monoclinic C$_{10}$H$_{20}$Cl$_{2}$N$_{2}$O$_{2}$Si$_{2}$ (P2$_{1}$/c) / r2SCAN+rVV10 / electron mass (along b): 5.6 m_e / electron mass (at 11° from the normal to the bc plane): 47 m_e
alpha-As$_{2}$Cu$_{3}$O$_{8}$ (P2$_{1}$/c) / r²SCAN / electron mass (at 13° from the normal to the ab plane): 5.1 m_e / electron mass (at 13° from a): 30 m_e / electron mass (along b): 34 m_e
KLiSeO3·2H2O (P1) / r²SCAN / electron mass (at 18° from a): 0.86 m_e / electron mass (at 19° from [1−10]): 1.4 m_e / electron mass (at 6° from the normal to the ab plane): 4.0 m_e
Co2Te3O8 (C2/c) / r2SCAN+U / electron mass (at 5° from a): 1.7 m_e / electron mass (along b): 2.4 m_e / electron mass (at 5° from the normal to the ab plane): 7.4 m_e
dolomite-type MgCd(CO3)2 (R-3) / r²SCAN / electron mass (in the ab plane): 0.64 m_e / electron mass (along c): 6.3 m_e
AgCo2F12 (P-1) / r2SCAN+U+rVV10 / electron mass (at 9° from [1−10]): 1.7 m_e / electron mass (at 4° from [110]): 7.7 m_e / electron mass (at 3° from the normal to the ab plane): 21 m_e
monoclinic C$_{2}$H$_{4}$N$_{4}$ (Cc) / r2SCAN+rVV10 / electron mass (at 13° from the normal to the ab plane): 5.9 m_e / electron mass (at 13° from a): 12 m_e / electron mass (along b): 28 m_e
orthorhombic LiNaS (Pnma) / r²SCAN / electron mass (along c): 0.33 m_e / electron mass (along a): 0.35 m_e / electron mass (along b): 0.36 m_e
Cs2Ag2UTe4 (C2/m) / r2SCAN+rVV10 / electron mass (along a): 1.6 m_e / electron mass (along b): 3.9 m_e / electron mass (normal to the ab plane): 11 m_e
NiAs-type MgSe (P63/mmc) / r²SCAN / electron mass (in the ab plane): 0.44 m_e / electron mass (along c): 0.29 m_e
monoclinic HfO$_{9}$V$_{3}$ (Cc) / r2SCAN+U / electron mass (at 6° from c): 1.2 m_e / electron mass (at 6° from the normal to the bc plane): 1.4 m_e / electron mass (along b): 1.6 m_e
triclinic Ag$_{2}$BaCl$_{8}$Os (P$\bar{1}$) / r2SCAN+rVV10 / electron mass (at 5° from a): 6.4 m_e / electron mass (at 5° from the normal to the ab plane): 15 m_e